First-principles data

PBEsol + Boltzmann transport with a constant relaxation time run on tetragonal Zr4NiP (P4/mcc), cell and coordinates from the r²SCAN meta-GGA (remark: the same calculation in r2SCAN missed its lab check on Hall coefficients for a constant mean free path) finished: low-field Hall coefficient R0 for H ∥ a at T = 295 K = 1.83 ×10⁻¹⁰ m³/C, ordinary Hall coefficient R0 in the low-field limit (T = 295 K, H ∥ c, negative for electrons) = -1.44 ×10⁻¹⁰ m³/C, direction-averaged initial slope dρ_H/dB of the ordinary Hall resistivity at 295 K (negative if electron-like) = 0.744 ×10⁻¹⁰ m³/C
optB88-vdW//r²SCAN+rVV10 run on a-SiO2 surface (4.1 OH·nm⁻²) after conversion of Mo(CO)6 to Mo(CO)5* with CO evolution, reaction Mo(CO)5* + H2 → Mo(CO)4(H2)* + CO, A = 1.45 nm² per cell (remark: not checked against measurements; one patch of a glass that a learned potential made; the slab has a lower form) finished: energy change of reaction from isolated reactants to adsorbed products = 0.83 eV, reaction energy between isolated reactants and isolated products = 1.02 eV, desorption energy E_des of the gas-phase product = 0.18 eV
rev-vdW-DF2 run on splitting of chemisorbed CF2C(O)CHC(CF3)O into adsorbed CF3CCHC(CF2)O and an oxygen adatom on Al-terminated θ-CuAl2(001) (remark: further bonds break past the saddle) finished: breaking C-O bond distance at the TS = 1.92 angstrom, rigid-slab imaginary frequency at the first-order saddle point, given as a positive number = 287 cm⁻¹, net Bader charge of the adsorbate at the transition state = -3.45 e, ZPE correction to the forward barrier = -0.04 eV
HSE06 run on missing O atom with F added, near the boundary of amorphous HfO2 on amorphous In3GaZn2O8, distance from interface 1 into the amorphous HfO2: 2.0 Å (remark: one site in one model) finished: integrated spin density in charge state +1 = 0.00 μB, nearest-neighbour distance of the F atom (F–Hf), q = +1 = 2.326 angstrom, net atomic charge on the F atom from IAO population analysis, charge state +1 = -0.56 e
DD-RSH-CAM run on tetragonal BaTiO3 (P4mm), interstitial W (remark: the perfect host is probably unstable at 0 K; the guest may have taken a host atom's site; this charge state isn't settled) finished: nearest-neighbour distance dNN of W (neighbour: O), charge +6 = 1.78 angstrom, nearest-neighbour distance dNN of W (neighbour: O), charge +5 = 1.82 angstrom, nearest-neighbour distance dNN of W (neighbour: O), charge +3 = 1.84 angstrom
HSE06 on r²SCAN+rVV10 geometries run on polar orthorhombic HfO2 with Zr substituting for 25% of the cations, zero stress, single Hf24Zr8O64 SQS, lowest-energy unconstrained switching path found, 32 f.u. reversed finished: calculated energy gap (at the transition state) = 5.82 eV
r2SCAN run on C54-titanium disilicide, Ag-for-Ti substitution (remark: not checked against measurements) finished: relaxation volume ΔV_rel = 4.6 Å^3, slope of the defect formation energy versus biaxial strain in the (001) plane (tensile positive) = -57 meV/%, ∂E_form/∂ε for [100] uniaxial loading with free lateral relaxation, tensile strain positive = 5 meV/%
r²SCAN+rVV10 run on Hf0.5Zr0.5O2, tetragonal, S.G. P42/nmc, 37.5% of cation sites occupied by Ti, stress-free, Ti12Hf10Zr10O64 SQS supercell, one configuration (remark: not checked against measurements; the tetragonal cell is distorted, and is tetragonal only on average) finished: shortest pseudocubic lattice parameter = 4.949 angstrom, second-longest pseudocubic lattice parameter = 4.995 angstrom, largest pseudocubic lattice parameter = 5.248 angstrom
PBE0-D3(BJ) run on gas-phase reaction As(NEt2)3 + H2O → As(NEt2)2(OH) + HNEt2 finished: size of the imaginary frequency along the reaction coordinate at the transition state = 159 cm⁻¹, transition-state O-H bond length (bond being broken) = 1.497 angstrom, transition-state As-N bond length (bond being broken) = 2.081 angstrom, TS N-H bond distance (bond being made) = 1.086 angstrom, TS As-O bond distance (bond being made) = 2.349 angstrom
rev-vdW-DF2 with HSE06 band edges run on zinc-blende GeSi, interstitial F atom, μi = μi(pure element) for every species (remark: a lower state may be missing; not checked against measurements) finished: defect formation energy E^f for a mid-gap Fermi level = -2.14 eV, stable charge state q at midgap EF = -1 e
r²SCAN on r²SCAN+rVV10 geometries run on bare Cu(111), N atom (bonded to H, N and C, and to Cu of the surface) of intact adsorbed MeNHNH2, coverage 1.14 per nm² finished: Bader effective charge of nitrogen in the ground state = -0.80 e, net Bader charge of the core-ionized nitrogen atom, core-hole charge included = -0.93 e, number of electrons gained by the adsorbate on core-hole formation from Bader analysis, which overestimates the charge transfer = 0.53
r²SCAN+rVV10 run on HCOOH adsorbed on Si(110)-(1×1)-H with monolayer H termination of the top Si atoms, molecular adsorption, coverage 0.80 nm⁻² (remark: at best metastable, as a reacted form is lower in r2SCAN+rVV10) finished: surface distortion energy = 0.01 eV, adsorbate deformation energy = 0.00 eV, interaction energy (E_int) of the distorted fragments, adsorbate and surface = -0.23 eV, nonlocal vdW term of the adsorption energy = -0.11 eV, ΔZPE of adsorption = 0.02 eV, highest harmonic vibrational frequency of the adsorbate = 3592 cm⁻¹
scalar-relativistic r²SCAN run on isolated neutral B–Cs atom pair, lowest-energy state found, μ > 0 for Cs(δ+) polarity finished: electric dipole moment at an internuclear distance of 0.6 Å = 0.51 D, electric dipole moment at an internuclear distance of 0.7 Å = -1.99 D, electric dipole moment at an internuclear distance of 0.8 Å = -0.19 D, electric dipole moment at an internuclear distance of 0.9 Å = 0.39 D, electric dipole moment at an internuclear distance of 1 Å = 4.01 D, electric dipole moment at an internuclear distance of 1.1 Å = 4.98 D
r²SCAN + T-matrix and Boltzmann transport run on zinc-blende GaP (F-43m), H on P's site, neutral, H relaxed off the site, like an interstitial beside a vacancy (remark: this method missed its lab check) finished: lattice thermal conductivity at 300 K for a defect concentration of 1 × 10¹⁷ cm⁻³ = 103 W m⁻¹ K⁻¹, κph (T = 300 K, n_def = 1 × 10¹⁸ cm⁻³) = 96.7 W m⁻¹ K⁻¹, lattice thermal conductivity κl (300 K, 1e19 defects/cm³) = 68.7 W m⁻¹ K⁻¹, lattice thermal conductivity κL (300 K, 1e20 defects/cm³) = 32.2 W m⁻¹ K⁻¹, κ_lat(300 K) at a defect concentration of 1×10²¹ cm⁻³ = 13.3 W m⁻¹ K⁻¹
HSE06-D3(BJ)//r²SCAN+rVV10 run on (110) surface of NiF2, reaction Ni* + F* + SiCl4(g) → NiCl* + SiFCl3(g) at a top Ni atom (originally bonded to 5 F), surface area of 1.20 nm² per cell (remark: not checked against measurements; a state may be metastable) finished: ΔE_uptake of the ligand = -0.43 eV
a mean-field microkinetic model on optB88-vdW//rev-vdW-DF2 (worse than guessing on published processes) run on thermal ALD of RuSi on Ru/Si-terminated CsCl-type RuSi(110) from Ru(C6H6)(chd), then SiH2Cl2, doses: 10 Pa for 2 s then 100 Pa for 10 s, with 5 s purges, chd: 1,3-cyclohexadiene (remark: this model missed its lab check; growth from the precursor alone may be false; the model has no sink for the precursor's carbon, so any that stays limits growth; some by-products' volatility is assumed; no growth of RuSi, with solid SiC favoured; that may be false, as this functional puts deposition too far uphill; the lack of growth may be false, as a ligand can't leave in the model) finished: net Ru gain per ALD cycle at a substrate temperature of 200 °C = 0.00 atoms/nm², net Si gain per ALD cycle at a substrate temperature of 200 °C = 0.00 atoms/nm²
ωB97M-V/SMD//B3LYP-D4 with no outer waters run on Cl⁻ coordination to aqueous [HfCl5(H2O)]⁻ that releases H2O and forms [HfCl6]²⁻ (remark: this method missed its lab check; the method's mean absolute error on like measurements is 8.1 log units) finished: base-10 logarithm of the binding constant K at 25 °C = 4.7, standard reaction Gibbs energy at 25 °C = -27.0 kJ/mol
HSE06 run on missing O atom with H added, near the boundary of amorphous Al2O3 on amorphous InGa3Zn2O8, distance from interface 1 into the amorphous Al2O3: 1.2 Å (remark: one site in one model; the passivant doesn't stay bonded at the defect; its depth differs with its charge) finished: integrated spin density in charge state +3 = 0.00 μB, nearest-neighbour distance of the H atom (H–O), q = +3 = 0.978 angstrom, net atomic charge on the H atom from IAO population analysis, charge state +3 = 0.39 e
HSE06 run on wurtzite Ga0.75Sc0.25N with La on 4.17% of the cation sites, stress-free, one quasi-random Ga34Sc12La2N48 cell, single domain (remark: not checked against measurements) finished: elastic stiffness constant C11 = 283 GPa, elastic stiffness constant C12 = 135 GPa, elastic stiffness constant C13 = 115 GPa, elastic stiffness constant C33 = 252 GPa, elastic stiffness constant C44 = 77 GPa
r²SCAN ΔSCF run on amorphous InGaZnO4 (cooled at 3 K/ps), O atom (neighbours Ga at 1.84 Å (which has 4 O), Zn at 1.94 Å (4 O), In at 2.14 Å (6 O); 3.08 Å from the defect) at an O vacancy (charge +2; the missing O was bonded to 1 Ga and 2 Zn; nearest metals Ga at 2.0 Å, Zn at 2.1 Å, Zn at 2.7 Å, Ga at 3.1 Å and Ga at 3.1 Å) (remark: not checked against measurements; a learned potential made the glass; the structure isn't a minimum in HSE06; includes a lasting rearrangement of the glass; without the cell's charged background, about 0.2 eV higher per unit of positive charge) finished: core-electron binding energy shift ΔCEBE of O 1s from the O mean in the defect-free film = -0.25 eV
scalar-relativistic r²SCAN run on an isolated pair of neutral H and Ne atoms, lowest electronic state found, relative to the separate atoms (remark: not checked against measurements) finished: interatomic potential energy U(r) at r = 0.6 Å = 13.98 eV, interatomic potential energy U(r) at r = 0.7 Å = 8.726 eV, interatomic potential energy U(r) at r = 0.8 Å = 6.042 eV, interatomic potential energy U(r) at r = 0.9 Å = 4.444 eV, interatomic potential energy U(r) at r = 1 Å = 3.326 eV, interatomic potential energy U(r) at r = 1.1 Å = 2.478 eV
transition-state theory with Eckart tunneling on ωB97M-V//ωB97X-D3(BJ) run on gas-phase silylation Ni(CH2CHCH2)Cp + SiH4 → Ni(SiH3)Cp + CH3CHCH2 (remark: not checked against measurements; part of the path wasn't followed, so the barrier may be higher; needs a change of spin, so may be far slower) finished: log10 of the per-collision reaction probability for the singlet pathway at 100 °C in the high-pressure limit = -15.0, log10 of the per-collision reaction probability for the singlet pathway at 200 °C in the high-pressure limit = -12.6, log10 of the per-collision reaction probability for the singlet pathway at 300 °C in the high-pressure limit = -11.0, log10 of the per-collision reaction probability for the singlet pathway at 400 °C in the high-pressure limit = -9.9
optB88-vdW//rev-vdW-DF2 run on the reaction BN(CH3)2* → N(CH3)2* + B* on Mo(321) (remark: the same calculation in rev-vdW-DF2 missed its lab check) finished: forward activation barrier from the adsorbed reactant = 1.21 eV
HSE06 run on rutile (titania), interstitial Co atom finished: nearest-neighbour distance dNN of Co (neighbour: O), charge +4 = 1.77 angstrom, nearest-neighbour distance dNN of Co (neighbour: O), charge +3 = 1.83 angstrom, nearest-neighbour distance dNN of Co (neighbour: O), charge +2 = 1.89 angstrom, nearest-neighbour distance dNN of Co (neighbour: O), charge +1 = 1.94 angstrom
RPBE run on atomic O adsorbed on bare CoSi2(111), ending in a Si-Co-Si trilayer, areal density of adsorbates: 0.91 nm⁻² (remark: a bond of the surface opens) finished: shortest bond length between an O atom of the adsorbate and an Si atom of the surface = 1.74 angstrom
RPBE//rev-vdW-DF2 run on NO on Ir(211), in-plane cell area 1.09 nm² finished: mean adsorption energy (per adsorbate, negative for favorable adsorption) at a surface density of 0.9 nm⁻² = -2.52 eV, mean adsorption energy (per adsorbate, negative for favorable adsorption) at a surface density of 3.7 nm⁻² = -2.41 eV, mean adsorption energy (per adsorbate, negative for favorable adsorption) at a surface density of 5.5 nm⁻² = -2.10 eV, mean adsorption energy (per adsorbate, negative for favorable adsorption) at a surface density of 7.3 nm⁻² = -1.94 eV, mean adsorption energy (per adsorbate, negative for favorable adsorption) at a surface density of 9.1 nm⁻² = -1.81 eV, mean adsorption energy (per adsorbate, negative for favorable adsorption) at a surface density of 11.0 nm⁻² = -1.66 eV
HSE06 on r²SCAN geometries run on amorphous phase of In-Ga-Zn-O with 10:1:1 cation stoichiometry, In atom (bonded to 6 O at 2.11 to 2.31 Å), pristine structure from quench run 1 (remark: such values missed their lab check, which had only other elements; a learned potential made the glass; the sign means little, as η is near 1) finished: C_Q(¹¹⁵In) = -129 MHz
HSE06 on r²SCAN geometries run on amorphous In-Ga mixed oxide with a molar In-to-Ga ratio of 1:1, O atom (neighbours Ga at 1.84 Å (which has 4 O), In at 2.12 Å (5 O), In at 2.20 Å (5 O); 2.53 Å from the defect) at an O vacancy (charge +1; the missing O was bonded to 2 In and 1 Ga; nearest metals In at 1.9 Å, In at 2.0 Å, Ga at 2.3 Å, Ga at 3.6 Å and Ga at 3.6 Å) (remark: a learned potential made the glass; this form is never the stable one in HSE06) finished: local s spin magnetization inside the PAW sphere = 0.006 electrons, p-orbital spin population in the atom's PAW sphere = 0.037 electrons
ωB97M-V//ωB97X-D3(BJ) run on gas-phase dissociative ionization e⁻ + ScCl3(NCMe) → ScCl3⁺ + MeCN + 2 e⁻, NCMe: acetonitrile (remark: not checked against measurements) finished: thermochemical onset at 0 K = 12.30 eV
r2SCAN run on tetragonal LuNi2Ge2 (I4/mmm) (remark: not checked against measurements) finished: λep = 0.484, a-axis transport EPC constant = 0.579, λtr along the c axis = 0.492, ω_log = 12.2 meV
HSE06 on r²SCAN geometries run on GaAs (F-43m), intrinsic stacking fault on (111), repeated every 46 Å finished: calculated bandgap of the fault-free crystal = 1.354 eV
r²SCAN+rVV10//rev-vdW-DF2 run on surface reaction C2H5_ads → CH3_ads + CH2_ads at the Ni/Si-terminated (111) surface of NiSi (remark: the same calculation in rev-vdW-DF2 missed its lab check) finished: forward activation barrier from the adsorbed reactant = 2.33 eV